[DFT-LDA] monoclinic ZrO2, space group P21/c, doped with barium (3.12% of cation sites) and containing 1.56% compensating oxygen vacancies, clamped to the polar phase's (001) plane at 0% biaxial strain, in its own lowest orientation, one quasi-random Zr31BaO63 cell (remark: not checked against measurements): smallest of the three pseudocubic lattice parameters = 5.017 Å, intermediate pseudocubic lattice parameter = 5.232 Å, largest of the three pseudocubic cell lengths = 5.242 Å
[PBE0-D3(BJ)//ωB97X-D3(BJ)] the gas-phase dissociative electron attachment e⁻ + Fe(C4H6)(CO)3 → Fe(C4H6)(CO)2⁻ + CO, ligand: butadiene (remark: not checked against measurements; the double hybrid and the other functionals disagree): 0 K thermochemical threshold energy = 0.12 eV
[CCSD(T)//ωB97X-D3(BJ)] gaseous MoO2F, name: fluorodioxomolybdenum (remark: not checked against measurements): vertical ionization energy = 9.71 eV, adiabatic ionization energy = 9.51 eV, E(neutral) − E(anion) with both at the neutral equilibrium geometry = 2.02 eV, adiabatic electron affinity = 2.30 eV, anion VDE = 2.35 eV
[scalar-relativistic r²SCAN] pair of neutral Ne and Pd atoms in vacuum, lowest electronic state found, spin-unrestricted: net number of unpaired electrons at 2 Å = 0.00, net number of unpaired electrons at 2.2 Å = 0.00, net number of unpaired electrons at 2.4 Å = 0.00, net number of unpaired electrons at 2.6 Å = 0.00
[HSE] wurtzite AlN in P63mc, interstitial H next to interstitial H, charge -1, spin 1/2, about C3v symmetry, nucleus: N with 4 Al at 1.88 to 1.90 Å, 2.36 Å from the atom with the most spin, mean of 3 alike (remark: this charge is never the stable one): nitrogen-14 hyperfine interaction tensor eigenvalue closest to zero = 3.88 MHz, ¹⁴N HFC principal value A_ii (second largest in magnitude) = 3.93 MHz, principal ¹⁴N hyperfine coupling constant of largest magnitude = 11.6 MHz, core contribution to A_iso(¹⁴N) = -2.27 MHz
[GGA-PBEsol] C54 titanium disilicide, Ti vacancy next to a substitutional In impurity at the Ti site, in the lowest form on its migration path (remark: a rival form or path lies close; not checked against measurements): lowest principal elastic dipole moment (positive sign: defect expands the lattice) = 0.6 eV, median of the three elastic dipole tensor eigenvalues (positive when the crystal tends to expand) = 7.5 eV, largest eigenvalue of the defect force-dipole tensor (positive when the defect expands the lattice) = 11.3 eV
[r²SCAN] Mn at the coincidence interface of Ru(0001) with Ta-terminated WC-type TaN(0001), one solute atom per 1.01 nm², matched at 16:13 surface cells, rotated by 13.9°, TaN strained by 2.2% and 2.2% (remark: this method missed its lab check; an idealized interface, with no sites tried inside the TaN; the host has moments that may be an artifact; the conductor would break within itself first): Rice-Wang ΔW_sep per solute, solute retained on the cleaved TaN surface (< 0 embrittling) = -0.15 eV, shift in the work of separation per unit interface area due to segregation, for cleavage leaving the solute on TaN = -0.02 J m-2
[transition-state theory on rev-vdW-DF2//r²SCAN+rVV10] β-Si3N4(0001) with 6.0 OH and 6.0 NH per nm², carrying the product of O-H* + Ru(tmm)(CO)3 → O-Ru(CO)3(tmm·H)*, H2 adsorbed, 1.50 nm² cell, gas at 10 Pa (remark: not checked against measurements; the slab has a lower form): log10 θ_mol,eq (fractional, non-reactive) at 250 °C = -7.7